MgGaAlTe$_{4}$ in I$\bar{4}$ by the study of doping limits (r²SCAN, against HSE06's band edges) -> n-type Fermi-level pinning position below the conduction band edge 0.52 eV, p-type pinning energy relative to the VBM 0.72 eV
AlSb by the study of doping limits (r²SCAN, against HSE06's band edges) -> n-type Fermi-level pinning position below the conduction band edge -0.05 eV
defect chalcopyrite CdIn2Se4 in I-4 by the study of doping limits (r²SCAN+rVV10, against HSE06's band edges) -> n-type Fermi-level pinning position below the conduction band edge -0.26 eV, p-type pinning energy relative to the VBM 0.81 eV, lower of the two doping limits, each measured into the gap from its band edge -0.26 eV
Cu$_{2}$CdGeTe$_{3}$Se in Cm by the study of doping limits (r²SCAN+rVV10, against HSE06's band edges) -> n-type Fermi-level pinning position below the conduction band edge 0.20 eV, p-type pinning energy relative to the VBM -0.17 eV